Simulation summary

When In3Os in P4_2/mnm is calculated with hybrid DFT (HSE06), the me* is 0.53 m0. When CSe2 in Pa-3 is calculated with SCAN+rVV10, the me* is 1.75 m0. When CuYP2Te6 in P-31c is calculated with r²SCAN+D3(BJ), the me* is 0.76 m0. We ran DFT (PBEsol) on TiBaO3 in Amm2 (under +5.4% shear between [001] and [010]) and found that its me* is 0.59 m0. When TiBaO3 (P4mm) is measured, the electron mass is 6.5 m_e (n-type).